{"formula": "Ru (0001) on top of wurtzite-type ZnO (10−10)", "xc": "r2SCAN+rVV10", "spacing [Å]": 2.04}
{"formula": "Hf2Si/BAs (001) interface", "xc": "r2SCAN meta-GGA", "interface energy [J/m²]": 1.00}
{"formula": "Ho (10-10) deposited on CaGeN2 (100)", "xc": "r2SCAN+rVV10", "remark": "this method failed a lab check: work of separation", "work of separation [J/m²]": 3.86}
{"formula": "Pb (001) on top of B-terminated aluminium diboride-type HfB2 (0001)", "xc": "r2SCAN+rVV10", "work of separation [J/m²]": 2.05, "work of adhesion (at most twice the metal's surface energy) [J/m²]": 0.93, "contact angle [degrees]": 0, "spacing [Å]": 2.32}
{"formula": "Pnma YAlO3(110) on R-3c InF3(0001)", "xc": "r2SCAN+rVV10 with HSE06 band edges", "valence offset (film less substrate) [eV]": 2.21, "conduction offset (film less substrate) [eV]": 3.13}
{"formula": "YScO3 (100) deposited on MgAs4 (100)", "xc": "r2SCAN+rVV10", "work of separation [J/m²]": 0.81, "shortest distance across [Å]": 2.06, "interface dipole [eV]": -0.38}
{"formula": "Al3Sc (111) on top of rock salt-type KBr (001)", "xc": "r2SCAN+rVV10 with HSE06 band edges", "electron barrier [eV]": 2.07}
{"formula": "Lu/AlGaAs2 (110) interface", "xc": "r2SCAN meta-GGA", "interface energy [J/m²]": -2.27}
{"formula": "AgGaS2 (110)/MgGeP2 (110) heterojunction", "xc": "HSE06 hybrid DFT", "remark": "not checked against measurements", "valence offset (film less substrate) [eV]": -0.42, "conduction offset (film less substrate) [eV]": -0.23}
{"formula": "Ag (111) on top of fluorite-type PbF2 (110)", "xc": "r2SCAN+rVV10", "remark": "this method failed a lab check: a work of adhesion's change between two substrates", "work of separation [J/m²]": 0.47, "work of adhesion (at most twice the metal's surface energy) [J/m²]": 0.47, "contact angle [degrees]": 128}
{"formula": "In (101) deposited on As2Se3 (010)", "xc": "r2SCAN+rVV10", "shortest distance across [Å]": 3.04, "interface dipole [eV]": -0.43}
{"formula": "ZrGa2/AlGaN2 (0001) interface", "xc": "r2SCAN with HSE06 band edges", "remark": "this method failed its lab check", "electron barrier [eV]": 1.54, "hole barrier [eV]": 2.64}
{"formula": "Hf2Pd/β-Ga2O3 (100) interface", "xc": "r2SCAN meta-GGA", "interface energy [J/m²]": -2.65}
{"formula": "InGaN2 (100) [wurtzite (11-20)] deposited on Bi2Al4O9 (100)", "xc": "r2SCAN+rVV10", "work of separation [J/m²]": 0.78, "shortest distance across [Å]": 2.22, "interface dipole [eV]": 0.92}
{"formula": "P63/mmc AuSn(0001) on Pnnm RuP2(010)", "xc": "r2SCAN+rVV10 with HSE06 band edges", "remark": "this method failed a lab check: a barrier's change between two metals on one substrate", "electron barrier [eV]": 0.01, "hole barrier [eV]": 1.03}
{"formula": "Zr0.6Ga0.4O1.1N0.47 on top of 4H-SiC", "xc": "r2SCAN with hybrid band edges", "remark": "a learned potential made the glass; this method failed a lab check: barrier for electrons", "electron barrier [eV]": -0.175}
{"formula": "Ni3Sn4 (20-1) deposited on BaCl2 (001)", "xc": "r2SCAN+rVV10", "remark": "this method failed a lab check: work of separation", "work of separation [J/m²]": 0.45}
{"formula": "CrN (100) deposited on ZnSe (110)", "xc": "r2SCAN+rVV10", "work of separation [J/m²]": 0.61, "shortest distance across [Å]": 2.06, "interface dipole [eV]": -0.69}
{"formula": "In0.6875Ga0.3125As0.875P0.125/In0.8125Al0.1875As0.25P0.75 heterostructure (substrate: InP(001))", "xc": "HSE06 + spin-orbit coupling", "electron barrier from the first layer into the second [eV]": 0.484, "hole barrier from the first layer into the second [eV]": 0.387, "calculated first layer's gap [eV]": 0.594, "calculated second layer's gap [eV]": 1.464}
{"formula": "Sc (0001) on top of rock salt-type CaO (110)", "xc": "r2SCAN+rVV10", "remark": "this method failed a lab check: a work of adhesion's change between two substrates", "work of separation [J/m²]": 1.88, "work of adhesion (at most twice the metal's surface energy) [J/m²]": 1.88, "contact angle [degrees]": 75}
{"formula": "TiAl/InP (110) interface", "xc": "r2SCAN meta-GGA", "interface energy [J/m²]": -0.07}
{"formula": "YOF (0001) deposited on Cu (111)", "xc": "r2SCAN+rVV10", "remark": "this method missed its lab check", "static permittivity of the film's bulk crystal along the normal": 11.3, "electronic permittivity of the film's bulk crystal along the normal": 3.11}
{"formula": "Re (0001) on top of TiSi2 (001) (C49 type)", "xc": "r2SCAN+rVV10", "remark": "this method failed its lab check", "work of separation [J/m²]": 4.00, "work of adhesion (at most twice the metal's surface energy) [J/m²]": 4.00, "contact angle [degrees]": 76}
{"formula": "TiN (001) on top of rock salt-type LiF (001)", "xc": "r2SCAN+rVV10 with HSE06 band edges", "electron barrier [eV]": 4.40}